Crystal & Case & Functional & Remark & Result \\
\hline
Cl-covered Ge(001)-2×1 & reaction P(SiH3)3(g) + Cl* → P(SiH3)2* + SiH3Cl(g) (exchange with a surface group; the two bonds swap partners) at a surface Ge atom, 2.56 nm² cell & r²SCAN+rVV10 & not checked against measurements & reaction energy after desorption of the gaseous product, relative to the separated reactants -0.56 eV; reaction energy to the adsorbed product state, referenced to the separated reactants, before desorption -0.40 eV \\
dissociation of adsorbed Al(CH$_{3}$CH(CH$_{2}$)CH$_{3}$)(ethylcyclopentadienyl) into adsorbed Al(CH$_{3}$CH(CH$_{2}$)CH$_{3}$) and adsorbed ethylcyclopentadienyl on the Al/Ru-terminated (110) surface of RuAl & - & optB88-vdW//rev-vdW-DF2 & this method puts whole depositions too far uphill; an adsorbate's ring lies on the surface, and has nearly left its metal & ΔE of reaction with adsorbates at infinite separation -0.33 eV \\
reaction H2O* + O* → 2 OH* on Al/Cu-terminated θ-CuAl2(101) & - & r²SCAN+rVV10//rev-vdW-DF2 & not checked against measurements & ΔE of reaction with adsorbates at infinite separation -0.35 eV \\
elementary reaction AlH$_{3}$I(ads) + ZrI$_{3}$(ads) → ZrHI$_{3}$(ads) + AlH$_{2}$I(ads) on the Al-terminated (110) surface of ZrAl$_{3}$ (D0_23) & - & r²SCAN+rVV10//rev-vdW-DF2 & this method puts whole depositions too far uphill & ΔE of reaction with adsorbates at infinite separation -0.74 eV \\
the reaction AlH(Me-amd)* → AlH* + Me-amd* on Al-terminated Ni2Al3(10-11) & Me-amd: N,N'-dimethylacetamidinate & r²SCAN+rVV10//rev-vdW-DF2 & this method puts whole depositions too far uphill & ΔE of reaction with adsorbates at infinite separation -0.15 eV \\
CH$_{3}$OH* → CH$_{2}$OH* + H* step on iridium(111) carrying 2.5 preadsorbed N,N'-dimethylacetamidinate (Me-amd) ligands per nm² & 1.61 nm² cell, Me-amd: N,N'-dimethylacetamidinate & r²SCAN+rVV10//rev-vdW-DF2 & not checked against measurements & ΔE of reaction with adsorbates at infinite separation -0.26 eV \\
amorphous Si$_{3}$N$_{4}$ slab bearing 4.3 NH$_{2}$ and 4.3 NH per square nanometer of surface & etch step (*N)SiF3 + H2O(g) → *NH + SiF3(OH)(g) (H2O breaking the last Si-N back bond; once the site has reacted with 2 HF), at the Si that starts bonded to F at 1.57, F at 1.58, F at 1.59 and N at 1.68 Å, whose 1.68 Å bond breaks, 1.16 nm² cell & r²SCAN+rVV10 & not checked against measurements; its edge-sharing tetrahedra may be unusually reactive; one patch of a glass that a learned potential made; one site of one small amorphous model; the reference surface relaxed to a lower form; the surface is metastable, as it has a lower form & relative energy of the separated products (separated reactants = 0) -0.43 eV \\
*N(CH$_{3}$)$_{2}$ → *CH$_{3}$NCH$_{2}$ + *H on the Si/Ti-terminated Ti$_{5}$Si$_{3}$(0001) facet & - & RPBE//rev-vdW-DF2 & not checked against measurements; the program warned about an electronic state & ΔE of reaction with adsorbates at infinite separation -1.05 eV \\